DFT results

Compound; Symmetry; Method; Result
Li₃Ge₄Br₁₁; C2/m; r2SCAN+D4; "mass per unit volume 3.97 g/cm³; decomposition energy (negative if stable) 20 meV per atom"
YbLa₂Si₂Te₂; P-3m1; DFT (r2SCAN); cell volume per atom 27.9 Å³/atom
strontium palladium hydride SrPdH₂; P4/mmm; PBEsol with the coupling to phonons; linear specific heat coefficient 3.19 mJ/(mol K²)
elpasolite ScNaRb₂F₆; -; DFT (r2SCAN); formation enthalpy -3.59 eV/atom